crystal; space group; case; method; remark; result
Ti₂WGe₂; No. 127; neutral interstitial N atom, 30-atom cell; r2SCAN-L; -; density of states within about 0.4 eV of the Fermi energy 0.534 states/eV per atom
IrRhGe4; I41/amd; -; LDA; -; density of states within about 0.4 eV of the Fermi energy 0.422 states/eV per atom
FePdNi₃; No. 2; -; r2SCAN-L; doubtful: it includes the strain energy of another functional's geometry; ΔHf -0.02 eV/atom
TaRu₂; No. 141; -; r2SCAN+SOC; doubtful: it includes the strain energy of another functional's geometry; ΔHf -0.27 eV/atom
Ca₃Pd₂Ag; No. 123; neutral vacant Ag site, 24-atom cell, from the pure elements; r2SCAN+SOC; doubtful: it includes the strain energy of another functional's geometry; defect formation enthalpy ΔHf 0.63 eV
Ti₃Ga (111); No. 221; 13.7 Å film; LDA; -; E_vac − EF 4.50 eV
In₄Al₂NP₅; No. 6; substitutional Ge on the P site (site 4 of 5), 1 in 10; HSE06; doubtful; "cell spin magnetic moment 0.250 μ_B; highest spin moment of any atom 0.063 μ_B"
Ag₂HgGeSe₃Te (010); No. 8; 12.6 Å film; HSE06; -; calculated minimum direct energy gap 1.399 eV
ordered Cd₀.₇₅Zn₀.₂₅Se₀.₅Te₀.₅; No. 6; neutral vacant Te site (next to 2 Cd and 2 Zn), 32-atom cell, from the pure elements; MACE-MPA-0 (machine-learned potential); -; defect formation enthalpy ΔHf 2.61 eV
YNi₄B; No. 191; substitutional C on the B site, 25% C; r2SCAN; -; density of states within about 0.4 eV of the Fermi energy 0.548 states/eV per atom
Ni₆SiS₂; No. 107; -; HSE06; -; density of states within about 0.2 eV of the Fermi energy 0.406 states/eV per atom
Ag5Se; P-62m; -; PBEsol; -; density of states within about 0.4 eV of the Fermi energy 0.195 states/eV per atom